Relaxed structures from a DFT study of Cu on In's site at the In core of the 30° Shockley partial in InP (F-43m)

They can include metastable forms and reference structures, such as a clean host or a free molecule. Learned potentials proposed many of the starting structures, and made any amorphous part.

The defect in the dipole's cell (CuIn287P288, charge -2), relaxed in r2SCAN:
576
Lattice="22.3452 -20.4671 0.9988 21.172 20.4671 -0.9253 0 0 16.707" pbc="T T T"
P 13.005 9.79 -0.404
P 27.517 9.776 -0.256
In 15.432 10.635 -0.275
In 29.915 10.635 -0.34
P 15.461 13.198 -0.254
P 17.897 6.388 -0.223
P 25.149 6.373 -0.187
In 20.315 7.227 -0.187
In 27.555 7.22 -0.249
P 20.285 9.783 -0.207
In 22.698 10.629 -0.202
P 22.698 13.185 -0.167
In 17.883 14.049 -0.176
In 25.104 14.035 -0.201
P 22.821 2.967 -0.098
In 17.972 3.835 -0.148
In 25.226 3.817 -0.121
P 17.952 16.607 -0.085
P 25.129 16.59 -0.119
In 20.377 17.469 -0.063
In 15.861 0.44 0.039
In 22.961 0.414 0.041
P 13.522 -0.482 0.141
In 30.353 0.443 0.056
In 20.711 -2.982 0.175
In 13.551 -3.035 0.293
In 28.021 -2.969 0.256
P 30.53 -7.225 0.395
P 32.976 -3.732 0.387
In 11.179 -6.566 0.481
In 32.944 -6.304 0.49
P 11.227 -4.051 0.493
P 8.741 -7.29 0.619
In 6.347 -3.007 0.736
In 35.416 -2.87 0.813
P 6.388 -0.444 0.871
In 4.053 0.467 0.987
P 42.935 -0.439 1.096
P 35.466 -0.34 1.158
In 40.534 0.418 1.161
P 4.401 3.002 1.236
In 6.857 3.83 1.302
P 6.921 6.388 1.416
In 35.889 3.905 1.484
P 35.975 6.453 1.543
P 9.971 -0.638 1.639
In 9.361 7.206 1.617
Cu 33.559 0.702 1.684
P 11.892 2.921 1.718
P 33.582 2.933 1.702
In 31.162 7.276 1.708
P 31.137 9.823 1.733
In 11.794 10.674 1.665
In 14.303 3.822 1.849
P 14.245 6.381 1.765
P 28.77 6.393 1.834
P 16.652 9.788 1.823
In 26.313 10.626 1.84
In 28.826 3.834 1.883
P 21.528 6.377 1.909
In 16.668 7.229 1.854
In 23.939 7.223 1.898
P 23.906 9.779 1.884
In 19.072 10.633 1.88
P 19.089 13.192 1.912
P 26.306 13.182 1.872
In 21.504 14.044 1.931
P 19.191 2.975 1.962
P 26.434 2.966 1.971
In 21.602 3.822 1.978
P 21.563 16.602 2.019
In 23.974 17.468 1.995
P 24.204 -0.438 2.126
In 12.244 0.41 2.144
In 19.356 0.426 2.14
In 26.611 0.411 2.095
In 21.932 -16.62 2.238
P 16.956 -0.428 2.188
P 31.639 -0.323 2.163
P 19.528 -17.486 2.28
P 22.006 -14.06 2.327
In 24.423 -13.208 2.335
In 22.003 -6.388 2.339
P 21.94 -3.833 2.267
In 17.107 -2.98 2.299
In 24.355 -2.99 2.278
In 17.206 -13.187 2.384
P 17.207 -10.633 2.419
P 24.45 -10.647 2.369
In 19.615 -9.788 2.37
In 26.872 -9.798 2.415
P 19.591 -7.233 2.355
P 26.871 -7.236 2.388
In 14.757 -6.405 2.443
P 14.714 -3.85 2.405
P 29.274 -3.81 2.367
In 31.688 -2.858 2.41
In 29.296 -6.372 2.462
In 9.964 -3.101 2.479
P 31.726 -10.684 2.561
In 12.378 -9.818 2.56
P 12.36 -7.269 2.605
P 34.159 -7.218 2.6
In 7.535 -6.438 2.714
In 36.587 -6.383 2.816
P 7.56 -3.888 2.775
In 7.822 0.426 2.806
P 36.637 -3.821 2.892
In 39.077 -2.989 3.001
P 2.964 -0.44 3.095
In 0.574 0.434 3.148
P 39.245 -0.428 3.206
In 36.831 0.448 3.173
P 8.132 2.928 3.374
P 37.095 2.994 3.533
In 34.773 7.268 3.646
In 10.592 3.722 3.748
In 32.376 3.916 3.688
P 10.584 6.309 3.727
P 32.362 6.46 3.789
In 13.001 7.213 3.836
P 13.006 9.788 3.773
In 29.929 10.655 3.828
In 27.557 7.238 3.921
P 27.526 9.793 3.92
In 15.428 10.644 3.9
P 15.449 13.21 3.917
P 15.531 2.97 3.975
P 30.017 2.998 3.981
In 17.956 3.817 4.034
In 25.222 3.823 4.046
P 17.89 6.375 3.955
P 25.154 6.379 3.986
In 20.309 7.222 3.992
P 20.287 9.781 3.969
In 22.701 10.632 3.975
P 22.714 13.192 4.008
In 17.875 14.049 3.997
In 25.124 14.05 3.976
In 30.166 0.438 4.068
P 22.821 2.97 4.074
P 17.935 16.609 4.086
P 25.189 16.611 4.055
In 20.357 17.467 4.112
P 20.594 -0.437 4.216
P 27.786 -0.444 4.221
In 15.664 0.424 4.238
In 22.989 0.418 4.2
P 23.125 -17.475 4.324
In 25.547 -16.614 4.332
In 20.726 -2.989 4.349
In 18.321 -16.621 4.371
P 25.626 -14.057 4.428
In 20.798 -13.205 4.42
P 23.215 -7.239 4.435
In 18.382 -6.394 4.447
P 18.324 -3.841 4.381
P 25.58 -3.84 4.385
In 28.004 -2.993 4.42
P 13.225 -0.438 4.366
P 18.389 -14.059 4.461
In 28.053 -13.212 4.496
P 20.816 -10.645 4.456
P 28.089 -10.648 4.515
In 16.003 -9.801 4.518
In 23.231 -9.798 4.453
P 15.979 -7.25 4.515
In 25.636 -6.397 4.463
In 13.48 -2.986 4.472
P 13.602 -10.657 4.616
In 30.517 -9.799 4.629
P 30.528 -7.226 4.572
P 32.969 -3.753 4.556
In 11.116 -6.358 4.667
In 32.949 -6.333 4.666
P 11.062 -3.768 4.687
P 8.735 -7.26 4.793
In 6.433 -3.002 4.905
In 35.412 -2.99 4.988
P 6.731 -0.443 4.999
In 4.287 0.426 5.13
P 35.709 -0.433 5.346
P 42.84 -0.437 5.266
In 40.442 0.434 5.313
P 4.44 2.981 5.404
In 6.882 3.814 5.458
In 35.97 3.9 5.645
P 6.932 6.378 5.58
In 33.517 0.668 5.744
P 35.97 6.445 5.729
P 33.541 3.156 5.846
In 9.365 7.204 5.784
In 11.796 10.669 5.843
P 11.845 2.883 5.924
P 14.233 6.359 5.947
In 31.147 7.28 5.881
P 31.133 9.826 5.904
In 14.275 3.792 6.039
P 28.757 6.4 6.01
In 16.658 7.218 6.03
P 16.649 9.782 5.994
In 26.311 10.62 6.017
P 19.197 2.974 6.135
P 26.416 2.97 6.145
In 28.802 3.847 6.051
P 21.53 6.375 6.085
In 23.941 7.219 6.075
P 23.904 9.775 6.061
In 19.07 10.629 6.053
P 19.091 13.19 6.08
P 26.3 13.174 6.056
In 21.506 14.045 6.1
P 31.352 -0.441 6.25
In 21.607 3.819 6.155
P 21.568 16.605 6.18
In 23.98 17.477 6.151
P 16.974 -0.437 6.286
P 24.166 -0.445 6.312
In 19.37 0.424 6.277
In 26.557 0.418 6.282
In 21.915 -16.617 6.415
P 19.503 -17.48 6.454
P 21.996 -14.059 6.503
In 24.412 -13.203 6.513
P 24.444 -10.644 6.545
P 19.585 -7.238 6.54
In 21.998 -6.395 6.52
P 14.713 -3.859 6.533
P 21.932 -3.839 6.452
P 29.251 -3.825 6.546
In 17.105 -2.988 6.455
In 24.346 -2.996 6.457
In 17.205 -13.19 6.562
P 17.203 -10.637 6.604
In 19.612 -9.793 6.55
In 26.868 -9.802 6.596
P 26.863 -7.24 6.565
In 14.76 -6.412 6.601
In 29.288 -6.389 6.644
In 31.688 -2.981 6.608
In 12.1 0.395 6.562
P 31.727 -10.686 6.736
In 12.376 -9.824 6.696
P 12.361 -7.276 6.694
P 34.159 -7.223 6.784
In 7.53 -6.453 6.904
In 9.929 -3.097 6.915
In 36.588 -6.39 7.003
P 7.53 -3.908 6.996
P 36.631 -3.823 7.098
In 39.077 -2.999 7.182
P 2.984 -0.426 7.178
In 7.681 0.446 7.229
In 0.583 0.435 7.253
P 39.261 -0.439 7.407
In 36.876 0.46 7.522
P 8.088 2.965 7.575
P 9.931 -0.63 7.748
P 37.084 3.009 7.739
In 34.765 7.285 7.834
In 10.563 3.742 7.939
P 10.575 6.323 7.906
In 32.336 3.928 7.979
P 32.351 6.47 7.961
In 12.997 7.214 8.013
P 13.006 9.788 7.952
In 29.914 10.634 8.007
P 15.563 2.972 8.149
P 29.985 3.002 8.149
P 17.899 6.387 8.13
In 27.55 7.223 8.11
P 20.285 9.783 8.146
P 27.516 9.777 8.1
In 15.432 10.636 8.074
P 15.46 13.202 8.091
In 17.974 3.833 8.207
In 25.221 3.816 8.237
P 25.147 6.372 8.167
In 20.317 7.226 8.168
In 22.699 10.627 8.153
P 22.698 13.185 8.185
In 17.886 14.045 8.171
In 25.104 14.034 8.152
P 25.128 16.589 8.233
In 30.125 0.459 8.308
P 22.817 2.965 8.257
P 17.956 16.604 8.256
In 20.38 17.47 8.283
P 20.548 -0.433 8.401
P 27.754 -0.447 8.378
In 15.864 0.439 8.395
In 22.954 0.412 8.391
P 23.129 -17.478 8.486
In 25.554 -16.618 8.49
In 20.708 -2.986 8.528
P 13.524 -0.482 8.496
In 18.322 -16.619 8.559
P 18.387 -14.059 8.641
P 25.628 -14.06 8.593
In 20.797 -13.208 8.6
P 20.817 -10.649 8.634
In 23.231 -9.801 8.633
P 23.214 -7.244 8.613
In 18.366 -6.39 8.625
In 25.633 -6.401 8.642
P 18.301 -3.833 8.559
P 25.574 -3.844 8.562
In 13.551 -3.035 8.647
In 27.993 -2.993 8.608
In 28.059 -13.226 8.664
P 28.09 -10.66 8.69
In 15.988 -9.794 8.698
P 15.958 -7.239 8.695
P 13.576 -10.627 8.793
In 30.517 -9.807 8.807
P 30.526 -7.233 8.752
In 11.179 -6.566 8.835
P 11.227 -4.051 8.847
P 32.976 -3.756 8.754
In 32.949 -6.338 8.85
P 8.742 -7.291 8.97
In 6.347 -3.008 9.089
In 35.418 -2.925 9.191
P 6.386 -0.445 9.222
In 4.05 0.466 9.335
P 42.93 -0.436 9.428
In 40.531 0.427 9.48
P 35.589 -0.381 9.57
P 4.401 3.001 9.589
In 6.857 3.828 9.655
P 6.92 6.387 9.77
In 35.917 3.89 9.859
P 35.968 6.439 9.903
P 9.969 -0.639 9.998
P 33.514 3.124 10.043
In 9.36 7.204 9.971
In 11.795 10.668 10.023
P 11.892 2.92 10.072
P 14.245 6.38 10.12
In 31.147 7.288 10.067
P 31.134 9.832 10.085
In 14.304 3.821 10.202
P 28.765 6.386 10.192
In 16.668 7.228 10.206
P 16.652 9.788 10.173
P 23.907 9.778 10.239
In 19.072 10.633 10.232
In 26.314 10.625 10.198
P 26.305 13.181 10.228
P 19.194 2.974 10.318
P 26.431 2.967 10.331
In 21.607 3.819 10.339
In 28.826 3.827 10.275
P 21.53 6.375 10.265
In 23.942 7.22 10.258
P 19.088 13.193 10.264
In 21.503 14.045 10.282
In 23.973 17.468 10.347
P 31.259 -0.454 10.389
P 21.561 16.604 10.369
P 16.962 -0.428 10.544
P 24.178 -0.445 10.486
In 12.244 0.409 10.498
In 19.364 0.425 10.5
In 26.574 0.413 10.471
P 19.516 -17.483 10.628
In 21.927 -16.622 10.587
P 21.932 -3.839 10.622
In 24.345 -2.996 10.636
P 22.001 -14.064 10.679
In 17.201 -13.193 10.742
In 24.419 -13.214 10.688
P 24.443 -10.654 10.722
In 19.611 -9.794 10.724
P 26.855 -7.251 10.742
P 19.585 -7.239 10.709
In 21.997 -6.394 10.694
P 29.23 -3.844 10.725
In 17.108 -2.981 10.654
In 33.505 0.662 10.716
P 17.202 -10.639 10.773
In 26.865 -9.811 10.77
In 14.757 -6.405 10.798
In 29.278 -6.402 10.822
P 14.715 -3.85 10.759
In 9.963 -3.102 10.833
In 31.648 -2.959 10.775
P 31.726 -10.686 10.917
In 12.379 -9.819 10.917
P 12.361 -7.27 10.959
P 34.163 -7.223 10.964
In 7.535 -6.442 11.068
P 7.559 -3.89 11.128
In 36.596 -6.398 11.173
In 7.816 0.426 11.159
P 36.655 -3.837 11.257
In 39.101 -3.008 11.355
P 2.96 -0.438 11.442
In 0.569 0.435 11.491
P 39.357 -0.457 11.559
In 36.967 0.381 11.649
P 8.13 2.926 11.728
P 37.093 2.961 11.904
In 34.778 7.267 12.016
In 10.591 3.721 12.102
P 10.583 6.307 12.081
P 13.006 9.786 12.131
In 32.388 3.981 12.179
P 32.35 6.51 12.153
In 13 7.211 12.191
In 29.929 10.652 12.189
P 15.531 2.969 12.329
P 30.045 2.964 12.342
P 17.89 6.376 12.308
P 25.159 6.375 12.345
In 20.309 7.223 12.346
In 27.564 7.231 12.289
P 20.286 9.782 12.323
P 27.528 9.787 12.277
In 15.43 10.637 12.253
In 22.7 10.633 12.329
P 15.453 13.201 12.274
In 25.122 14.051 12.329
P 22.83 2.968 12.436
In 17.957 3.817 12.388
In 25.234 3.817 12.42
P 22.712 13.194 12.362
In 17.877 14.043 12.355
P 17.941 16.6 12.449
P 25.185 16.613 12.409
In 30.14 0.387 12.538
In 20.36 17.464 12.468
P 27.75 -0.453 12.589
P 20.604 -0.435 12.579
In 15.665 0.424 12.592
In 23.003 0.417 12.579
P 23.121 -17.475 12.673
In 18.311 -16.628 12.731
In 25.545 -16.615 12.683
P 18.326 -3.84 12.736
P 25.569 -3.847 12.741
In 20.728 -2.988 12.707
P 13.226 -0.438 12.72
P 18.388 -14.065 12.816
P 25.626 -14.057 12.781
In 20.796 -13.209 12.774
P 20.814 -10.649 12.81
In 23.228 -9.801 12.808
P 23.21 -7.243 12.789
In 18.383 -6.393 12.802
In 25.63 -6.403 12.82
In 13.481 -2.986 12.826
In 27.99 -2.997 12.794
In 28.053 -13.212 12.85
P 28.091 -10.648 12.869
In 16.005 -9.799 12.875
P 15.981 -7.248 12.869
P 30.533 -7.223 12.927
P 32.989 -3.729 12.91
P 13.606 -10.656 12.971
In 30.52 -9.797 12.985
In 11.115 -6.358 13.02
In 32.953 -6.312 13.022
P 11.062 -3.769 13.041
P 8.735 -7.262 13.148
In 6.431 -3.002 13.259
In 35.459 -2.967 13.362
P 6.724 -0.443 13.352
In 4.279 0.426 13.484
In 33.612 0.648 13.525
P 42.874 -0.442 13.625
In 40.485 0.431 13.696
P 35.868 -0.471 13.794
P 4.437 2.982 13.756
In 6.879 3.814 13.811
P 6.931 6.378 13.934
In 35.959 3.886 14.026
P 35.982 6.44 14.087
In 9.364 7.205 14.138
P 33.572 3.105 14.236
In 11.793 10.677 14.196
P 11.843 2.882 14.277
P 14.232 6.358 14.301
In 31.152 7.281 14.27
P 31.134 9.828 14.268
In 14.274 3.792 14.392
In 28.848 3.816 14.427
P 21.53 6.376 14.438
P 28.769 6.379 14.37
In 16.657 7.218 14.383
In 23.942 7.22 14.429
P 16.648 9.78 14.35
P 23.904 9.776 14.414
In 19.069 10.63 14.409
In 26.312 10.621 14.371
P 19.09 13.19 14.44
P 26.299 13.175 14.409
P 19.197 2.975 14.489
P 26.445 2.966 14.512
In 21.608 3.821 14.51
In 21.505 14.045 14.455
P 21.567 16.604 14.539
In 23.978 17.478 14.507
P 16.975 -0.436 14.64
P 31.5 -0.37 14.609
In 19.371 0.425 14.634
P 24.204 -0.437 14.689
In 26.612 0.414 14.695
P 19.506 -17.478 14.809
In 21.916 -16.616 14.768
P 21.938 -3.834 14.809
In 17.106 -2.987 14.81
In 24.353 -2.99 14.819
P 22 -14.057 14.856
In 17.209 -13.189 14.92
In 24.415 -13.2 14.866
P 24.448 -10.641 14.898
In 19.616 -9.79 14.906
In 26.871 -9.796 14.949
P 19.589 -7.234 14.895
P 26.87 -7.234 14.917
In 22.002 -6.39 14.876
P 14.714 -3.857 14.886
P 29.27 -3.811 14.897
In 31.697 -2.903 14.95
In 12.099 0.396 14.915
P 17.209 -10.635 14.959
P 12.362 -7.275 15.047
In 14.761 -6.411 14.955
In 29.295 -6.373 14.995
P 31.727 -10.685 15.091
In 12.377 -9.822 15.05
P 34.157 -7.215 15.139
In 7.529 -6.454 15.258
P 7.529 -3.908 15.349
In 9.928 -3.097 15.267
In 36.591 -6.399 15.362
P 36.644 -3.847 15.465
In 39.079 -2.994 15.543
P 2.987 -0.426 15.539
In 0.588 0.435 15.623
In 7.678 0.446 15.582
P 39.316 -0.444 15.785
In 36.922 0.437 15.948
P 8.087 2.964 15.928
P 9.929 -0.63 16.097
P 37.107 3.004 16.105
In 34.766 7.291 16.184
In 10.562 3.742 16.293
P 10.574 6.323 16.259
P 32.371 6.437 16.327
In 32.424 3.876 16.388
In 12.996 7.216 16.365
P 15.561 2.973 16.502
P 30.043 2.985 16.521
P 23.129 -17.476 16.841
In 25.554 -16.617 16.844
P 20.553 -0.43 16.756
P 27.905 -0.416 16.765
In 18.325 -16.617 16.919
P 25.629 -14.058 16.947
P 18.303 -3.83 16.913
P 25.598 -3.828 16.916
P 18.399 -14.056 16.996
In 20.804 -13.202 16.954
In 28.06 -13.222 17.018
P 28.092 -10.655 17.043
P 20.825 -10.643 16.988
In 23.238 -9.793 16.986
P 15.961 -7.236 17.048
P 23.226 -7.234 16.967
In 18.369 -6.386 16.979
In 25.646 -6.386 16.995
P 13.579 -10.621 17.145
In 15.991 -9.791 17.05
In 30.518 -9.798 17.16
